{"compound": "NaLuF4", "space_group": "P1, #1", "system": "ion: Na, by: vacancy, directions: 1", "method": "r2SCAN (on a learned potential's structures, which DFT didn't relax again where its forces were small, with any size correction from that potential's own relaxations)", "sodium vacancy migration energy [eV]": 0.08}